First-principles data

According to HSE06 hybrid DFT, an O vacancy near the interface of orthorhombic Hf0.5Zr0.5O2(100) on amorphous Al2O3 (5.1 Å into the amorphous Al2O3 from interface 2, at a site bonded to 3 Al) (remark: one site in one model; shallow levels aren't counted; a lower structure may be missing) has a stable charge with the Fermi level at the VBM of orthorhombic Hf0.5Zr0.5O2 of 2 e and a stable charge with the Fermi level at the CBM of orthorhombic Hf0.5Zr0.5O2 of 0.00 e.

According to HSE06 ΔSCF on r2SCAN+rVV10 geometries, an Al atom (bonded to 3 Cl, and to F of the surface) of intact adsorbed AlCl3 on fluorinated monoclinic HfO2(-111), with 18.3 F per nm² (coverage 0.76 per nm²) (remark: not checked against measurements; the surface is metastable, as it has a lower form; a bond of the surface opens) has a core-level Al 2p3/2 binding-energy shift (relative to Al bonded to 3 Cl in gaseous AlCl3) of -0.43 eV.

According to RPBE//rev-vdW-DF2, the reaction SiHCl3* → SiHCl2* + Cl* on Si-terminated tetragonal MoSi2(112) precovered with 3.6 (Cp) per nm² (1.65 nm² cell) (remark: the layer rearranges into a higher form than its reference, and a lower one may exist; the barrier may be too high, as the path starts above the reactants' lowest state; the search may have missed a lower arrangement of the layer; DFT didn't follow the whole path) has a reverse activation barrier from the separately adsorbed products of 2.01 eV.

At the LAK on r2SCAN geometries level, an In atom (bonded to 6 O; to 5 O without the defect; 2.90 Å from the defect) at an O vacancy (charge +2; the missing O was bonded to 4 In; nearest metals In at 1.8 Å, In at 2.4 Å, In at 2.9 Å, In at 3.0 Å and Zn at 3.2 Å) in amorphous ternary oxide containing indium and zinc in a mole ratio of 5 to 1 (remark: such values missed their lab check, which had only other elements; a learned potential made the glass) shows a quadrupole coupling C_Q of ¹¹⁵In of -234 MHz.

At the TASK level, an O-vacancy center (2 adjacent O exchanged for 2 N) near the interface in model 2 of the all-amorphous SiO2-on-InGaZnO4 heterostructure (1.3 angstroms inside the InGaZnO4 (amorphous) from interface 2) (remark: one site in one model; the glass itself may hold the carrier; the defect moves or rebonds away from this site; includes a wider rearrangement of the stack; an unsure charge correction; the same calculation in HSE06 missed its lab check) shows a transition level above valence band of amorphous InGaZnO4 (+6/+5) of 0.33 eV.

According to r2SCAN+rVV10, the etch step (*Ge)2(*GeH)Ge(OH) + H2O(g) + NH3(g) → (*Ge)(*GeH)Ge(OH)2 + *GeH + NH3(g) (H2O breaking the Ge-Ge back bond, with NH3 as the proton's relay) on (2×1) Ge(100) with one hydrogen atom chemisorbed on each atom of the surface dimers (supercell cross-section 1.28 nm²) (remark: its k-points omit Γ, so the gap may be too wide) has a highest occupied level of the slab (before the step, relative to vacuum) of -4.93 eV, a lowest unoccupied level of the slab (before the step, relative to vacuum) of -3.55 eV and a highest occupied level of the slab (after the step, with any gaseous product gone, relative to vacuum) of -5.08 eV.

At the DD-r2SCAN level, C at the Si position paired with a H interstitial defect in zincblende SiGe [F-43m] (ordered alloy, total magnetic moment 0 μB for q = +1 and 1 μB for q = 0) (remark: the same atoms are lower as another defect; such barriers missed their lab check, and real ones can be far lower) shows a classical capture barrier from the configuration-coordinate curves (hole capture at charge 0) of 0.00 eV and a Marcus capture barrier (hole capture at charge 0) of 0.00 eV.

At the DD-RSH-CAM level, C at the Ga position in gallium aluminum arsenide (Ga7AlAs8) [F-43m] (chemically ordered alloy, 4a site, 4 As neighbors, mean bond length 2.46 Å) (remark: a further charge may be stable; this method missed its lab check) shows a highest stable charge of 1 e and a lowest stable charge of -1 e.